PBEsol on HSE06 geometries predicts that a magnesium atom occupying a titanium lattice site paired with an interstitial hydrogen atom in tetragonal strontium titanium trioxide (charge 0, spin 1/2, about C1 symmetry, nucleus: H with 1 O at 0.97 Å, 1 Mg at 2.00 Å and 2 Sr at 2.43 to 2.44 Å, part of the defect, 2.69 Å from the atom with the most spin) (remark: this charge is never the stable one; some of the distortion may be the host's own) has an isotropic ¹H HFCC a_iso of 0.04 MHz, an axial component b of the ¹H hyperfine tensor (with A∥ = a + 2b) of 1.66 MHz and a spin-up minus spin-down electron count in the atom's Voronoi cell of -0.001 electrons. hybrid DFT (HSE06) gives an interstitial hydrogen atom paired with an interstitial hydrogen atom in zircon-type ZrSiO4 (charge +1, spin 1/2, about C1 symmetry, nucleus: H with 1 O at 0.99 Å, part of the defect, 2.6 Å from the atom with the most spin) (remark: this charge is never the stable one) an isotropic ¹H HFCC a_iso of 12.7 MHz, an axial component b of the ¹H hyperfine tensor (with A∥ = a + 2b) of 4.12 MHz, a spin-up minus spin-down electron count in the atom's Voronoi cell of 0.016 electrons and a l = 0 projected spin population in the atom's PAW sphere of 0.003 electrons. hybrid DFT (HSE06) gives Sr on Hf's site next to interstitial H in HfO2 (space group Pca21) (charge 0, spin 1/2, about C1 symmetry, nucleus: H with 1 O at 0.97 Å, 1 Sr at 2.41 Å and 1 Hf at 2.48 Å, part of the defect, 3.54 Å from the atom with the most spin) (remark: this charge is never the stable one; the electron may be partly the host's own) an isotropic ¹H HFCC a_iso of -0.01 MHz, an axial component b of the ¹H hyperfine tensor (with A∥ = a + 2b) of 1.28 MHz and a spin-up minus spin-down electron count in the atom's Voronoi cell of 0.000 electrons. DD-PBE0 on HSE06 geometries gives a gallium atom occupying a tin lattice site paired with an interstitial hydrogen atom in rutile tin(IV) oxide (space group P4_2/mnm) (charge +1, spin 1/2, about C1 symmetry, nucleus: H with 1 O at 0.98 Å, part of the defect, 2.45 Å from the atom with the most spin) an isotropic ¹H HFCC a_iso of 0.23 MHz, an axial component b of the ¹H hyperfine tensor (with A∥ = a + 2b) of 4.85 MHz and a spin-up minus spin-down electron count in the atom's Voronoi cell of 0.002 electrons.